Computed values

With DFT-PBEsol, we obtain for neutral carbon in an interstitial position (C$_{i}$) in hexagonal close-packed Ru (36-atom supercell) a DOS within ~0.4 eV of E$_F$ of 0.774 states/eV per atom.
Calculations on ordered GeS$_{0.5}$Se$_{0.5}$ (P2$_1$/m, No. 11) with DFT (LDA) yield an orientationally averaged effective hole mass (harmonic average) of 0.473 m0.
Calculations on a hafnium-for-tantalum substitution (HfTa) (site 3 of 3) in C4 Si2 Ta3 Ti3 (P3m1, No. 156) (on 1 of 12 sublattice sites) with DFT-r2SCAN yield a DOS within ~0.4 eV of E$_F$ of 0.336 states/eV per atom.
With DFT-PBEsol, we obtain for Au2 Cu1 (P-3m1, No. 164) an average volume per atom of 15.6 Å³ per atom.
Calculations on a 2D sheet of ordered InTe$_{0.5}$Se$_{0.5}$ (R3m, No. 160) (thickness 1 layer) with HSE06@PBE (remark: doubtful) yield an EA of 3.87 eV.
With DFT-PBE, we obtain for F6 K2 Pt1(10-10) (P-3m1, No. 164) (5.1 Å thin film) a mean NN distance of 2.146 Å, a film thickness measured between the outermost atomic centers of 3.247 Å and a smallest interatomic separation of 1.964 Å.
With r2SCAN+D3(BJ), we obtain for a sheet of H4MgCdO4 (C2/m) (2 layers) an ionization potential (IP) of 4.28 eV.
Calculations on Ga1 In2 N3(1 0 0) (Cmc2$_1$, No. 36) (10.4 Å thin film) with DFT-PBEsol yield an ionization potential (IP) of 5.27 eV.
With DFT (LDA), we obtain for a 2D sheet of Ge1 In2 Te4 (R-3m, No. 166) (thickness 1 layer) an enthalpy of formation of -0.18 eV/atom.
Calculations on Al2 C2 Nb1 Ti3(11-20) (P3m1, No. 156) (6.1 Å thin film) with DFT-PBE yield an electron work function of 3.34 eV.
With DFT-PBEsol, we obtain for the (101) surface of LaMn2Ge2 (I4/mmm) (7.5 Å film) a specific surface energy of 1.61 J/m^2.
Calculations on a platinum-for-rhodium substitution (PtRh) in Rh2 Si2 Y1 (I4/mmm, No. 139) (on 1 of 10 sublattice sites) with DFT-r2SCAN yield a cell length a of 4.040 Å, a c of 9.982 Å, an average distance from the impurity site to the 4 nearest atoms of 2.440 Å and an atomic volume change ΔΩ/Ω$_0$ of 0.200 %.
Calculations on Ge1 N2 Zn1(11-20) (R3m, No. 160) (6.4 Å thin film) with DFT (LDA) yield an ionization potential (IP) of 5.95 eV.
Calculations on a chlorine-for-selenium substitution (ClSe) in Cd1 Se1 Te1 Zn1 (R3m, No. 160) (on 1 of 7 sublattice sites) with MACE-MPA-0 (machine-learned potential) yield a ΔE$_{sub}$ of -0.06 eV.
With AM05, we obtain for a (11-20)-cut slab of As1 Ni1 (t ≈ 7 Å, outermost Ni atoms replaced with Fe) a DOS within ~0.2 eV of E$_F$ of 0.771 states/eV per atom, a spin polarization ratio near the Fermi energy of -24.07 % and a largest on-site spin moment of 1.544 μB.
Calculations on Ir1 Ni1 Si2 Ti2(1 0 0) (Pmn2$_1$, No. 31) (7.4 Å thin film) with DFT-PBEsol yield an electron work function of 4.57 eV.